baddeleyite-type HfO₂, Lu_Hf–Sn_Hf, net charge +1, spin quantum number 1, approx. C1 local symmetry
functional: r²SCAN on HSE06 geometries
sum of Hf atomic spin populations: -0.07 electrons
sum of Lu atomic spin populations: 0.02 electrons
sum of O atomic spin populations: 2.05 electrons
sum of Sn atomic spin populations: -0.01 electrons

HfZrO4 (space group Pc), Y on Hf's site, polar orthorhombic phase, Hf and Zr in alternate (001) planes, charge +1, spin 1, about C1 symmetry
functional: PBEsol on HSE06 geometries
remark: a lower, rearranged state exists; the defect's images may have set the spin's place
sum of Hf atomic spin populations: -0.03 electrons
sum of O atomic spin populations: 2.06 electrons
sum of Y atomic spin populations: 0.00 electrons
sum of Zr atomic spin populations: -0.04 electrons

beta-Si₃N₄, Hf_Si–Mg_Si, q = -1, S = 1/2, approximate Cs symmetry
functional: hybrid DFT (HSE06)
sum of Hf atomic spin populations: -0.01 electrons
sum of Mg atomic spin populations: 0.00 electrons
sum of N atomic spin populations: 1.00 electrons
sum of Si atomic spin populations: 0.01 electrons